Simulation summary

According to r2SCAN with spin–orbit coupling, orthorhombic calcium magnesium antimonide (Ca2MgSb2) in Cmc21 (remark: The undoped crystal's own electrons and holes change the coefficient by 10 μV/K or more up to 10¹⁸ per cm³ at 900 K, and the second set's often at heavier doping and lower temperature too. Those values hang on the gap, and on giving electrons and holes the same relaxation time. r2SCAN usually makes a gap too narrow. HSE06 gives these bands a gap of 0.85 eV) has an intrinsic σ/τ along the a axis at 600 K of 0.0057 ×10¹⁸ per Ω m s, an intrinsic σ/τ along the a axis at 900 K of 0.10 ×10¹⁸ per Ω m s, an undoped conductivity σ along lattice vector b divided by scattering time τ at 600 K of 0.0020 ×10¹⁸ per Ω m s, an undoped conductivity σ along lattice vector b divided by scattering time τ at 900 K of 0.036 ×10¹⁸ per Ω m s, an intrinsic c-axis conductivity per unit relaxation time (σ_c/τ) at T = 600 K of 0.0036 ×10¹⁸ per Ω m s and an intrinsic c-axis conductivity per unit relaxation time (σ_c/τ) at T = 900 K of 0.056 ×10¹⁸ per Ω m s.